Simulation summary

## PdBa3O [R-3c, #167], (0001)-oriented surface
r2SCAN+rVV10 results
γ_surf: 0.60 J m-2